Simulation summary

Q: What does PW6B95-D3(BJ)//ωB97X-D3(BJ) give for the gas-phase silylation NbH3Cp2 + SiH4 → NbH3(SiH3)Cp + CpH (remark: not checked against measurements)?
A: The reaction enthalpy at 298 K is 279.1 kJ/mol.

Q: What does optB88-vdW on rev-vdW-DF2 geometries give for an ordered monolayer of the sulfonic acid C8H18O3S (R-SO3H → RSO3* + ½ H2, R = octyl) on clean Ag(111) (remark: this kind of calculation missed its lab check)?
A: The packing density with the lowest energy per molecule (out of 3.47, 3.97 and 4.63) is 4.63 molecules/nm².

Q: What does DD-PBE0 on HSE06 geometries give for a Tc_Si center in 4H-silicon carbide (space group #186) (4H polytype, charge 0, spin 1/2, on the quasi-cubic site of Si, about C1 symmetry, nucleus: Si with 4 C at 1.87 to 1.89 Å, 3.12 Å from the atom with the most spin)?
A: The net spin on the atom (in its Voronoi cell) is 0.015 electrons.

Task: estimate the DD-PBE0 on HSE06 geometries result for a Ti_Zr center in m-zirconia (charge -1, spin 1/2, about C1 symmetry, nucleus: Zr with 7 O at 2.08 to 2.27 Å, 3.45 Å from the atom with the most spin) (remark: hardly checked against measurements for such a metal; the isotropic part lacks core polarization).
Answer: axial ⁹¹Zr hyperfine coupling b (A∥ = a + 2b) 0.18 MHz